Simulation summary

At the r²SCAN+rVV10 level, Hg3ZnTe4 (I-42m) shows a ΔH_f of -0.2 eV/atom. According to r²SCAN+rVV10, LiMg3IrPtGa2 (P3m1) has a calculated density of 7.47 g/cm³, an energy relative to the most stable decomposition products of 28 meV atom⁻¹, an atomization energy per atom of 3.92 eV/atom and a DOS(E_F) of 0.47 per eV per atom. At the r2SCAN meta-GGA level, a (10-10)-oriented ScZrBi2 surface (P-3m1) (remark: on (10−10), N next to Sc and Zr, H to Zr) shows an E_a(NH3* dissociation, r2SCAN) of 1.02 eV, a DFT-r2SCAN transition-state energy for bond cleavage in NH3 of -0.18 eV and a final-state energy for NH3 dissociation onto adjacent sites (r2SCAN) of -1.14 eV. According to r²SCAN+rVV10, the (10-11) surface of AgAu3Bi2 (R-3m) has a surface energy per unit area of 0.9 J m-2. At the DFT (PBEsol) level, CuBe3AlO5 (P63mc) shows a bulk modulus B_0 of 203 GPa. According to HSE06 hybrid DFT, Bi2O3 (P-42_1c) has a theoretical smallest direct band-gap energy E_g,dir of 2.56 eV. Experimentally, it has a band gap of 2.58 eV (β, tetragonal). At the r2SCAN meta-GGA level, gamma-TeO2 shows a bulk modulus B_0 of 28 GPa. When TeO2 (paratellurite, P41212) is measured, the bulk modulus is 44.4 GPa (powder, isothermal, diamond anvil cell XRD). At the r2SCAN meta-GGA level, Ba2Ti3TaAs4O2 (Pmmm) shows an atomic volume of 20 Å³/atom. According to r2SCAN meta-GGA, Ti2IrPd2 (I4/mmm) has a total magnetic moment per atom of 0.0 μB per atom. According to r2SCAN meta-GGA, Ni8PdPt3Ir4O32 (Pmm2) has a modulus of rigidity (G) of 78 GPa and an E of 208 GPa. At the r2SCAN meta-GGA level, Pt2Ge (P-3) shows a total magnetic moment per atom of 0.0 μB per atom. At the G0W0 from r²SCAN level, Se4O7 (P2_1) shows a theoretical difference between the direct and fundamental G0W0 band gaps without excitonic effects of 0.10 eV. At the r²SCAN+rVV10 level, a (100)-oriented chalcopyrite MgGeSb2 surface shows a surface energy per unit area of 0.6 J m-2. According to r2SCAN meta-GGA, KNi8Be4P3 (P4/mmm) has a modulus of rigidity (G) of 53 GPa and an E of 135 GPa. According to r2SCAN meta-GGA, PtBe (R-3m) has an atomic volume of 12 Å³/atom. According to r2SCAN meta-GGA, Re2B3 (P-3m1) has an atomic volume of 10 Å³/atom. At the r²SCAN+rVV10 level, Cs2Ca6Au2PbSb3 (I4mm) shows an atomic volume of 33 Å³/atom. At the r²SCAN+rVV10 level, Hf12Hg3Pb2B6Bi5 (P-6m2) shows a total magnetic moment per atom of 0.0 μB per atom. According to DFT (PBEsol), YbNiBi2 (P4/nmm) has an atomic volume of 23 Å³/atom. At the HSE06 hybrid DFT level, Ca4MgO5 (R-3m) shows a theoretical energy gap of 5.5 eV. According to HSE06 hybrid DFT, KSc3S5 (Pnma) has a theoretical energy gap of 2.0 eV. According to HSE06 hybrid DFT, Fe2Ti3O9 (C2/c) has a theoretical energy gap of 3.6 eV. At the r²SCAN, against HSE06's band edges level, a calcium-on-lanthanum substitution in La2MgTeSe3 (Pnma) shows a donor ionization energy ΔE_D from the conduction band edge of 2.32 eV, an acceptor level above the VBM of 0.43 eV, an ionisation energy of the defect's deepest level with respect to the closer band edge of 0.43 eV, a defect emission peak energy of 1.85 eV and a classical capture barrier height in the configuration coordinate diagram of 1.87 eV. According to HSE06 hybrid DFT, AuAlTe2 (I-42d) has a theoretical energy gap of 1.2 eV. At the r²SCAN+rVV10 level, In2Se5 (P2_12_12_1) shows a bulk modulus B_0 of 20 GPa. According to r²SCAN+U, La2NiGeO6 (P2_1/c) has a modulus of rigidity (G) of 81 GPa and an E of 210 GPa. According to RPBE, the (211) surface of Y4Rh3 (I-43d) has an adsorption energy of atomic nitrogen at the GGA-RPBE level of -1.27 eV. At the DFT (PBEsol) level, Nb5In2Te2 (I4/mmm) shows a total magnetic moment per atom of 0.0 μB per atom. According to DD-r²SCANH with spin-orbit coupling, NbCu3Po4 (P-43m) has a DD-r²SCANH E_g(min. direct) − E_g(fundamental) of 0.58 eV. At the r2SCAN meta-GGA level, a neutral oxygen-site vacancy in CaPbCu6Al8O24 (Pm-3) shows a vacancy-induced change in total magnetic moment of 0.00 μB. According to r2SCAN meta-GGA, GaAlF6 (R-3) has a calculated density of 3.94 g/cm³, an energy relative to the most stable decomposition products of 4 meV atom⁻¹ and an atomization energy per atom of 4.85 eV/atom. At the r2SCAN meta-GGA level, a (112)-oriented SmScSeS2 surface (Pna2_1) shows a surface energy per unit area of 0.7 J m-2.